HSE06 on r2SCAN geometries gives an O atom (bonded to 2 In and 2 Ga; 3.79 Å from the defect) at an O vacancy with one H 3.0 Å away (charge -1; as H on metal; the missing O was bonded to 3 Ga; the metals nearest to the vacant site are Ga at 1.4 Å, Ga at 1.7 Å, Ga at 2.2 Å, Ga at 3.5 Å and Ga at 3.5 Å) in amorphous In-Ga oxide (In:Ga = 1:5) (remark: such values missed their lab check; a learned potential made the glass; metals trap two of the electrons, and in HSE06 such forms are almost never as stable as charge +1; includes a lasting rearrangement of the glass) a quadrupole coupling C_Q of ¹⁷O of 3.08 MHz.
rev-vdW-DF2 predicts that an ordered monolayer of the carboxylic acid C7H6O2 (R-COOH → RCOO* + ½ H2, R = phenyl) on bare Au(111) surface (3.43 molecules per nm², 1 per cell) (remark: this kind of calculation missed its lab check; such changes were mostly too negative; without the herringbone reconstruction) has a change in work function on coating of -1.00 eV.
r2SCAN on HSE06 geometries gives Au on Ga's site in zinc-blende GaAs (F-43m) (charge 0, spin 1, about C3v symmetry, nucleus: As with 4 Ga at 2.45 to 2.47 Å, 6.19 Å from the atom with the most spin, mean of 6 alike) (remark: the ground state is unsure; sensitive to the k-mesh) a net spin on the atom (in its Voronoi cell) of 0.042 electrons.
transition-state theory on r2SCAN+rVV10 predicts that an Y adatom on W(100) (remark: this method missed its lab check on barriers; the program warned about an electronic state; the slab's magnetism may be an artefact) has a rate per path of hopping in the easiest direction (25 °C) of 2.3 s⁻¹, a rate per path of hopping in the easiest direction (100 °C) of 620 s⁻¹, a rate per path of hopping in the easiest direction (250 °C) of 370000 s⁻¹ and a rate per path of hopping in the easiest direction (400 °C) of 1.3e+07 s⁻¹.
PBEsol ΔSCF on r2SCAN+rVV10 geometries predicts that a Cl atom (bonded to 2 In of the surface) of reacted SiCl4 (split into Cl3Si (on O) and Cl (on In)) on (111)-oriented bixbyite In2O3 with a bare surface (coverage 0.56 per nm²) (remark: not checked against measurements; other products may be lower) has a core-level Cl 2p3/2 binding-energy shift (relative to Cl bonded to Si in gaseous SiCl4) of -3.31 eV.
r2SCAN+rVV10//rev-vdW-DF2 gives the dissociation of Mo(PF3)6* into Mo(PF3)5* and PF3* on the Mo(110) surface precovered with PF3 at 1.7 nm⁻² (1.75 nm² cell) (remark: the same calculation in rev-vdW-DF2 missed its lab check on clean surfaces' barriers; a lower path, on which other bonds change too, may exist; only an estimate, as no saddle converged) an activation barrier from the adsorbed reactant of 1.14 eV and an energy of the transition state relative to the gas-phase reactant of 0.32 eV.
r2SCAN on r2SCAN+rVV10 geometries predicts that one N2 molecule in Zr2Al2O7 in the amorphous state (at one cell's lowest site, centred 1.81 Å from the nearest atom of the undisturbed glass, closest contact N to O 2.40 Å) (remark: not checked against measurements; a learned potential made the glass; bonds of the glass change; for the intact gas, which may also react with the glass) has a solution energy (from the free gas, negative if bound) of 1.30 eV.
rev-vdW-DF2 gives an ordered monolayer of the carboxylic acid C7H6O2 (R-COOH → RCOO* + ½ H2, R = phenyl) on bare Al(111) surface (4.15 molecules per nm², 2 per cell) (remark: this kind of calculation missed its lab check) a monolayer thickness (from the uncoated surface's top atom to the molecules', not counting H) of 6.9 Å.